Simulation summary

Q: What does DLPNO-CCSD(T)/CBS//B3LYP-D4 plus ωB97M-V/SMD solvation give for Si(OH)F<sub>2</sub>–OSiH<sub>3</sub> + H2O (aqueous Si–O cleavage, SiO<sub>2</sub> cluster model) (A-type (associative) path, +1 explicit H2O, neat water) (remark: this method missed its lab check)?
A: The product-complex free energy at 25 °C, referenced to the free reactants is 23.7 kJ/mol.